Co3Sb4O6F6 in R3 by r2SCAN+U → percent a-axis strain at 1% volumetric strain 0.37, % change in c per 1% change in cell volume 0.26
Ga$_2$Se$_5$ (gallium selenide) in C2/m by r2SCAN+rVV10 → percent a-axis strain at 1% volumetric strain 0.55, Δb/b (%) per 1% ΔV/V 0.09, % change in c per 1% change in cell volume 0.52
MgCdO2 in R-3m by r²SCAN → percent a-axis strain at 1% volumetric strain 0.36, % change in c per 1% change in cell volume 0.29
Sc$_5$Sb$_4$S in I4/mmm by r²SCAN → percent a-axis strain at 1% volumetric strain 0.33, % change in c per 1% change in cell volume 0.33
dreyerite (BiVO$_4$) by r²SCAN → percent a-axis strain at 1% volumetric strain 0.43, % change in c per 1% change in cell volume 0.14
Mn3Co4Ga in I4/mmm by r²SCAN → percent a-axis strain at 1% volumetric strain 0.32, % change in c per 1% change in cell volume 0.37
CaRh$_2$Ge$_2$ (calcium rhodium germanide) in I4/mmm by r²SCAN → percent a-axis strain at 1% volumetric strain 0.28, % change in c per 1% change in cell volume 0.44
MoTe$_2$ (molybdenum telluride) in P$\bar{6}$m2 by r2SCAN+rVV10 → percent a-axis strain at 1% volumetric strain 0.15, % change in c per 1% change in cell volume 0.70
SrNiGe2 in Cmcm by r²SCAN → percent a-axis strain at 1% volumetric strain 0.48, Δb/b (%) per 1% ΔV/V 0.24, % change in c per 1% change in cell volume 0.28
hexagonal La$_2$O$_3$ in P$\bar{3}$m1 by r²SCAN → percent a-axis strain at 1% volumetric strain 0.18, % change in c per 1% change in cell volume 0.64
Sr$_3$Y(BO$_3$)$_3$ in R$\bar{3}$ by r²SCAN → percent a-axis strain at 1% volumetric strain 0.35, % change in c per 1% change in cell volume 0.29
ordered CdTe$_{0.25}$S$_{0.75}$ in R3m by r2SCAN+rVV10 → percent a-axis strain at 1% volumetric strain 0.34, % change in c per 1% change in cell volume 0.32
MgRu$_2$O$_8$ (magnesium ruthenium oxide) in P1 by r2SCAN+rVV10 → percent a-axis strain at 1% volumetric strain 0.30, Δb/b (%) per 1% ΔV/V 0.19, % change in c per 1% change in cell volume 1.01
Tm2Cu2In in P4/mbm by r²SCAN → percent a-axis strain at 1% volumetric strain 0.30, % change in c per 1% change in cell volume 0.41
Ge3Si in P-4m2 by r²SCAN → percent a-axis strain at 1% volumetric strain 0.34, % change in c per 1% change in cell volume 0.33
barium tetrafluorostannate in P4/nmm by r2SCAN+rVV10 → percent a-axis strain at 1% volumetric strain 0.13, % change in c per 1% change in cell volume 0.74
BiAsSe$_3$ in R3m by r2SCAN+rVV10 → percent a-axis strain at 1% volumetric strain 0.14, % change in c per 1% change in cell volume 0.71
SrTiO3 in Imma by r²SCAN → percent a-axis strain at 1% volumetric strain 0.34, Δb/b (%) per 1% ΔV/V 0.36, % change in c per 1% change in cell volume 0.30
PtGeSe in Pca2$_1$ by r²SCAN → percent a-axis strain at 1% volumetric strain 0.32, Δb/b (%) per 1% ΔV/V 0.36, % change in c per 1% change in cell volume 0.32
HfPdAs in P-62m by r²SCAN → percent a-axis strain at 1% volumetric strain 0.33, % change in c per 1% change in cell volume 0.35
MgPd2 in Pnma by r²SCAN → percent a-axis strain at 1% volumetric strain 0.36, Δb/b (%) per 1% ΔV/V 0.25, % change in c per 1% change in cell volume 0.39
Cu2B2Se3S in C2 by r²SCAN → percent a-axis strain at 1% volumetric strain 0.33, Δb/b (%) per 1% ΔV/V 0.31, % change in c per 1% change in cell volume 0.35
Ge(SO4)2 in C2/c by r2SCAN+rVV10 → percent a-axis strain at 1% volumetric strain 0.24, Δb/b (%) per 1% ΔV/V 0.53, % change in c per 1% change in cell volume 0.01
SrLaAuSe$_2$S in Cmcm by r2SCAN+rVV10 → percent a-axis strain at 1% volumetric strain 0.28, Δb/b (%) per 1% ΔV/V 0.40, % change in c per 1% change in cell volume 0.32